Calculated properties

crystal	symmetry	theory	calculated least direct gap [eV]	calculated band gap with spin-orbit coupling [eV]
CaPd(PO4)2	P-3	HSE	3.29	3.16
monoclinic BaGa2Si2O8	C2/c	HSE	6.01	6.00